Simulation summary

## low-density amorphous structure of InGaZnO4 at 4.75 grams per cubic centimetre, O atom (bonded to 2 Ga and 1 Zn; 3.07 Å from the defect) at interstitial H (charge +1; as a hydroxyl; nearest metals Ga at 2.4 Å, In at 2.6 Å, Zn at 2.8 Å, Ga at 3.2 Å and Zn at 3.3 Å)
DFT-r2SCAN results
remark: such values missed their lab check; a learned potential made the glass
¹⁷O quadrupolar coupling constant C_Q: 3.69 MHz
ηQ: 0.66